RPBE on r²SCAN geometries predicts that Hf on Mo's site in MoN [Pnma] (rich limits set by the pure elements or spontaneous vacancies, ignoring other compounds) (remark: not checked against measurements; the perfect host can distort, which makes this less sure) has a dissolution energy of Hf from bulk Hf (Mo-rich) of -1.88 eV and a dissolution energy of Hf from bulk Hf (N-rich) of -2.32 eV. PBEsol on r²SCAN geometries gives antimony incorporated on the oxygen sublattice in iridium dioxide (IrO2) [P42/mnm] (remark: not checked against measurements) a Sb impurity formation energy, referenced to bulk Sb and O2 of 7.40 eV. r2SCAN meta-GGA gives tin incorporated on the nitrogen sublattice in tantalum nitride Ta4N5 [I4/m] (the lowest of the inequivalent sites, rich limits set by the pure elements or spontaneous vacancies, ignoring other compounds) (remark: not checked against measurements) a dissolution energy of Sn from bulk Sn (Ta-rich) of 4.84 eV and a dissolution energy of Sn from bulk Sn (N-rich) of 6.41 eV. r2SCAN meta-GGA predicts that interstitial niobium in vanadium aluminium carbide (V2AlC) [P63/mmc] (remark: not checked against measurements; it pushes an atom of V off its site) has a heat of solution of Nb from bulk niobium of 4.21 eV. DD-PBE0 on r²SCAN geometries gives Nb_i in a-SiCN:H ([H] = 39 at.%) (charge +2, Fermi level at mid-gap, mean over cells' lowest sites) (remark: not checked against measurements; the glass is a bond-switching model; the glass settled further in some cells) a solution energy with a gas-phase Nb atom as reference of -2.51 eV. PBEsol on r²SCAN geometries predicts that interstitial chromium in niobium mononitride (NbN) [P-6m2] (remark: not checked against measurements) has a heat of solution of Cr from bulk chromium of 7.59 eV. PBEsol on r²SCAN geometries gives Ti interstitial in a-Al2O3 (charge +3, Fermi level at mid-gap, mean over cells' lowest sites) (remark: not checked against measurements; a learned potential made the glass) a heat of solution relative to bulk Ti of -1.35 eV and a solution energy with a gas-phase Ti atom as reference of -7.18 eV. RPBE on r²SCAN geometries gives silicon incorporated on the titanium sublattice in titanium tantalum nitride TiTaN2 [I41/amd] (an ordered alloy) (remark: not checked against measurements) a solution energy of Si relative to bulk Si and bulk Ti of 3.38 eV. RPBE on r²SCAN geometries gives interstitial cadmium in tantalum diboride (TaB2) [P6/mmm] (remark: not checked against measurements; it pushes an atom of B off its site) a heat of solution of Cd from bulk cadmium of 11.09 eV. RPBE on r²SCAN geometries predicts that bismuth incorporated on the silicon sublattice in titanium silicocarbide (Ti3SiC2) [P63/mmc] (remark: not checked against measurements) has a solution energy of Bi relative to bulk Bi and bulk Si of 1.33 eV. optB86b-vdW on r²SCAN geometries predicts that cadmium incorporated on the zirconium sublattice in zirconium disilicide (ZrSi2) [Cmcm] (remark: not checked against measurements) has a solution energy of Cd relative to bulk Cd and bulk Zr of 4.63 eV. r2SCAN meta-GGA predicts that W interstitial in a-GeSe (charge +3, Fermi level at mid-gap, mean over cells' lowest sites) (remark: not checked against measurements; a learned potential made the glass) has a heat of solution relative to bulk W of 1.91 eV and a solution energy with a gas-phase W atom as reference of -6.01 eV. HSE06 on r²SCAN geometries gives W interstitial in a-HfAl2O5 (charge +4, Fermi level at mid-gap, mean over cells' lowest sites) (remark: not checked against measurements; a learned potential made the glass) a solution energy with a gas-phase W atom as reference of -5.99 eV. PBEsol on r²SCAN geometries gives Zn interstitial in a-TiSi (relaxed from the largest voids, mean over sites) (remark: not checked against measurements; a learned potential made the glass) a heat of solution relative to bulk Zn of 0.55 eV. PBEsol on r²SCAN geometries predicts that Co on Si's site in MoSi2 [I4/mmm] (remark: not checked against measurements; may not be converged with the cell's size) has a solution energy of Co relative to bulk Co and bulk Si of 2.35 eV. PBEsol on r²SCAN geometries gives Rh on Ni's site in Ni3Si [Pm-3m] (remark: not checked against measurements) a solution energy of Rh relative to bulk Rh and bulk Ni of 0.29 eV.